First-principles data

N_S-doped HfS$_2$ (P-3m1) at 2.08% site fraction, 6.2×10²⁰ N/cm³, non-SOC calculation, bulk layered phase, ordered array of charge-neutral dopants, undoped lattice constants from r2SCAN+rVV10; HSE06 on r2SCAN+rVV10 geometries (remark: this method missed its lab check); rigid-band optical mass of the undoped host at the same hole density: 0.806 m_0; rigid-band unscreened plasma energy of the pristine host at equal hole density: 1.03 eV
AlAs (F-43m) with S on 1.56% of the As sites (3.4×10²⁰ cm⁻³), periodic array of neutral dopants, at the undoped r2SCAN lattice, no spin-orbit coupling; HSE06 on r2SCAN geometries (remark: this method missed its lab check); optical effective mass of the undoped host in the rigid-band approximation at the same electron concentration: 0.366 m_0; unscreened Drude plasma frequency of the pure host with equivalent rigid-band electron doping: 1.13 eV
P-4m2 Si$_3$Ge with 1.9×10²⁰ Bi atoms/cm³ occupying 0.521% of the Si positions, ordered alloy host, neutral dopants in a periodic supercell, site with 2 Si and 2 Ge neighbors, lattice fixed at undoped r2SCAN values, C$_{2v}$ site, without spin-orbit coupling; LAK on r2SCAN geometries (remark: the same calculation in HSE06 missed its lab check; another form is close in energy, and other methods may prefer it); optical effective mass of the undoped host in the rigid-band approximation at the same electron concentration: 0.443 m_0; unscreened Drude plasma frequency of the pure host with equivalent rigid-band electron doping: 0.766 eV
Si-substituted BP (F-43m, B-site dopant fraction 6.25%, dopant concentration 2.7×10²¹ cm⁻³), neutral dopants in a periodic supercell, undoped r2SCAN lattice parameters, without SOC; HSE06 on r2SCAN geometries (remark: this method missed its lab check); optical effective mass of the undoped host in the rigid-band approximation at the same electron concentration: 0.433 m_0; unscreened Drude plasma frequency of the pure host with equivalent rigid-band electron doping: 2.92 eV
InAlP$_2$ (P-4m2) with S replacing 6.25% of the P atoms, i.e. 1.4×10²¹ S atoms per cm³, chemically ordered alloy, periodic neutral impurities, r2SCAN lattice of the undoped host, spin-orbit coupling neglected; r2SCAN meta-GGA (remark: the same calculation in HSE06 missed its lab check; the sampled k-points may miss some valleys); Drude effective mass of the pure host with as many conduction electrons on a homogeneous positive background: 0.445 m_0; unscreened Drude plasma energy with the dopants replaced by jellium at the same free-electron density: 2.05 eV